Calculated properties

With SevenNet-0+D3(BJ) (machine-learned potential), we obtain for SrNiTeO6 in P312, No. 149 (+2.4% biaxial strain in the (0001) plane) a volume of 13.6 A^3/atom.